cubic magnesium fluorotitanate in Fm-3m
functional: PET-MAD-S 1.6 (machine-learned potential)
enthalpy of formation: -3.79 eV atom⁻¹

rhombohedral BaCaTi2O6 in R3
functional: MACE-MPA-0 (machine-learned potential)
atomic volume: 13.5 A^3/atom